Computed values

Calculations on interstitial O near the interface of orthorhombic Hf0.5Zr0.5O2(100) on amorphous SiO2 (0.8 Å into the amorphous SiO2 from interface 2, bonded to 1 O + 1 Si at charge +2, bonded to 1 Hf + 2 Si at charge -2) with r2SCAN meta-GGA (remark: one site in one model; a metastable level in HSE06; not converged with the cell's size; the same calculation in HSE06 missed its lab check) yield a transition level above valence band of orthorhombic Hf0.5Zr0.5O2 (-1/-2) of 1.62 eV.